[HSE06] Ag3P11 (Cm), at 4.5 GPa: lattice constant a = 12.80 Å, lattice constant b = 7.422 Å, lattice constant c = 6.476 Å, density = 4.096 g/cm³, mean distance to the nearest neighbour = 2.220 Å, shortest distance from Ag to its first shell of neighbours = 2.430 Å; vs experiment: Ag3P11 (monoclinic, Cm) at ambient pressure: density = 3.88 g/cm³ (X-ray density, X-ray diffraction)
[r2SCAN+rVV10] Bi3As5Te6 (Pm): theoretical band gap = 0.00 eV
[HSE06] calcium metavanadate (CaV2O6) (P-31m), on the lattice of SrV2O6: mean distance to the nearest neighbour = 1.937 Å, mean distance from the Ca site to its 6 nearest neighbours = 2.505 Å
[HSE06] NbGeO4 (Cmmm), +2% biaxial strain in the (001) plane, other dimensions held: theoretical band gap = 0.00 eV